Simulation summary

Within r2SCAN, Na2LaBiO4 [P2/m, monoclinic] is found to have an average electron effective mass of 0.50 m_e.
Ag2Mo3OSe6 [P-62m, hexagonal] was studied in HSE06, where its highest O on-site moment magnitude within atom-centered spheres equals 0.53 Bohr magnetons.
Within r2SCAN, ScMgRhAu [F-43m, cubic] is found to have an average volume per atom of 17.0 A^3/atom.
CsK2Au3Bi2 [R-3m, rhombohedral] was studied in r2SCAN+rVV10, where its pressure derivative of the band gap equals -102 meV/GPa, its theoretical band-gap deformation potential dE_g/d ln V equals 2.30 eV and its K equals 22.5 GPa.
The 155Gd Mössbauer spectrum of Gd(SeO3)F [P-1, triclinic] was studied in r2SCAN, where its Gd Mössbauer isomer shift with respect to a source in SmPd3 equals 0.56 mm/s, its nuclear quadrupole coupling constant of gadolinium equals 1.51 mm/s, its EFG V_zz (Gd) equals 3.44 ×10²¹ V/m² and its asymmetry parameter of the electric field gradient at Gd equals 0.87.
Within r2SCAN with spin–orbit coupling, C10H22O4SeSn2 [P-1, triclinic] is found to have a valence-band spin splitting Δ_v of 0.00 meV, a valence-band spin-splitting constant of 0.00 eV Å, a spin splitting Δ_CB of 0.00 meV and a conduction-band spin-splitting constant α of 0.00 eV Å.
Al4B6O15 [R3] was studied in r2SCAN, where its ab-plane hole mass equals 9.9 m_e and its m*_h,∥c equals 2.4 m_e.
Within r2SCAN+rVV10, AgIn5Te8 [C2, monoclinic] is found to have a mean energy of the filled tellurium 5s states measured from the valence band edge of -11.08 eV, a number of 5p electrons per tellurium atom in filled states of 4.3 and a mean energy of the filled tellurium 5p states measured from the valence band edge of -2.54 eV.
Within r2SCAN, SrNi4As2 [Cmmm, orthorhombic] is found to have a ⟨V_Bader⟩(Sr) of 18.4 Å^3, a ⟨V_Bader⟩(Ni) of 12.6 Å^3 and a ⟨V_Bader⟩(As) of 21.8 Å^3.
RhZn4 [I4/m, tetragonal] was studied in r2SCAN, where its reflectance trough wavelength equals 410 nm and its dip reflectivity R_dip equals 48 %.
Within r2SCAN+rVV10, Cs3Nb2Br9 [P6_3/mmc, hexagonal] is found to have a maximum sphere-projected spin moment of 0.60 Bohr magnetons and an E(best non-AM order) − E(best AM order) of -175 meV per magnetic atom.
Within r2SCAN, CaLaMg2Au4 [R-3m, rhombohedral] is found to have a ⟨V_Bader⟩(Ca) of 13.8 Å^3, a ⟨V_Bader⟩(La) of 22.5 Å^3, a ⟨V_Bader⟩(Mg) of 7.2 Å^3 and a ⟨V_Bader⟩(Au) of 32.6 Å^3.
Within r2SCAN+rVV10, AgBi3Te5 [C2/m, monoclinic] is found to have a conduction-band density-of-states effective mass of 0.81 m_e, a 300 K effective density of conduction-band states N_C of 1.8e+19 cm^-3, an energy of the next conduction band above the lowest one of 0.10 eV, a hole eff. mass of 0.27 m_e, a valence-band density-of-states effective mass of 0.31 m_e and an effective DOS N_v (T = 300 K) of 4.4e+18 cm^-3.
Rb2V4O9 [P4_2/m, tetragonal] was studied in r2SCAN+U, where its pressure derivative of the band gap equals -1.4 meV/GPa, its theoretical band-gap deformation potential dE_g/d ln V equals 0.05 eV, its theoretical derivative of the smallest direct gap with respect to ln V equals 0.07 eV, its relative change in magnetic moment per unit volumetric strain, (dM/M)/(dV/V) equals 0.10 and its K equals 38.7 GPa.
RbZrVF7 [Cmcm, orthorhombic] was studied in r2SCAN+U, where its conduction-band density-of-states effective mass equals 20 m_e, its 300 K effective density of conduction-band states N_C equals 2.2e+21 cm^-3, its energy separation to the next conduction band of the same spin equals 0.01 eV, its hole eff. mass equals 11 m_e, its valence-band density-of-states effective mass equals 14 m_e and its effective DOS N_v (T = 300 K) equals 1.4e+21 cm^-3.
Within r2SCAN, Ca3PtCu [Pmmn, orthorhombic] is found to have an incompressibility of 37 GPa.
ordered Mg0.5Zn0.5Cu2In [P4/mmm, tetragonal] was studied in r2SCAN, where its reflectance at a wavelength of 450 nm equals 69 %, its reflectance at a wavelength of 550 nm equals 67 %, its reflectance at a wavelength of 633 nm equals 64 % and its reflectance at a wavelength of 650 nm equals 64 %.
Within r2SCAN, ScHfNi2Ga4 [Amm2, orthorhombic] is found to have a ⟨V_Bader⟩(Sc) of 11.0 Å^3, a ⟨V_Bader⟩(Hf) of 14.7 Å^3, a ⟨V_Bader⟩(Ni) of 15.1 Å^3 and a ⟨V_Bader⟩(Ga) of 16.2 Å^3.
CaZrO3 [I4/mcm, tetragonal] was studied in r2SCAN, where its ab-plane hole mass equals 0.90 m_e.
SrMg4Pd2 [P42/mnm] was studied in r2SCAN, where its number of 4d electrons per palladium atom in filled states equals 9.7 and its normalized first moment of the occupied Pd 4d projected density of states about E_F equals -3.01 eV.
SrAgZn [C2/m] was studied in r2SCAN, where its formation energy equals -0.26 eV per atom.
Within r2SCAN+U, Sr3CoNb2O9 [C2/m, monoclinic] is found to have an electron effective mass along a direction 15° from [101] of 0.87 m_e, an electron effective mass along b of 0.96 m_e and an electron effective mass along a direction 5° from [10−1] of 1.1 m_e.
Within r2SCAN with spin–orbit coupling, C4H7CdIN2OS2 [P2_1/c, monoclinic] is found to have a valence-band spin splitting Δ_v of 0.00 meV, a valence-band spin-splitting constant of 0.00 eV Å, a spin splitting Δ_CB of 0.00 meV and a conduction-band spin-splitting constant α of 0.00 eV Å.
Tl3U2NpSe6 [C2/m, monoclinic] was studied in r2SCAN+rVV10, where its average volume per atom equals 30.0 A^3/atom.
BaF4 [R-3m, rhombohedral] was studied in r2SCAN shifted to the HSE06 gap, where its theoretical absorption onset energy minus bandgap equals 0.00 eV, its photon energy hν at the 10 per micron onset of direct absorption equals 3.13 eV, its direct optical absorption coefficient α at λ = 589 nm equals 0.00 per μm and its theoretical maximum power conversion efficiency of a 0.5 μm thick solar cell from direct absorption equals 3.2 %.
ordered Hf0.25Zr0.75Bi [Pmmn, orthorhombic] was studied in r2SCAN+rVV10, where its average volume per atom equals 25.3 A^3/atom.
Within r2SCAN, ThOs2 [Fd-3m, cubic] is found to have a density of states at the Fermi energy of 0.77 per eV per atom.
Sc3ZrBi4 [Cmmm, orthorhombic] was studied in r2SCAN+rVV10, where its formation energy equals -0.73 eV per atom.
Within r2SCAN, La2RuIn8 [P4/mmm, tetragonal] is found to have an average volume per atom of 25.2 A^3/atom.
Within r2SCAN, ordered Ge0.5Si0.5 [Pmma, orthorhombic] is found to have a formation energy of 0.01 eV per atom.
SrPt6Al12 [R-3m] was studied in r2SCAN, where its product of resistivity and electron mean free path along the least favourable axis equals 97.0 ×10⁻¹⁶ Ω m².
Within r2SCAN+rVV10, Cs2BiCuBr6 [Fm-3m, cubic] is found to have a minimum Cu–Br interatomic distance of 2.62 Å, a minimum Bi–Br interatomic distance of 2.86 Å and a minimum Cs–Br interatomic distance of 3.87 Å.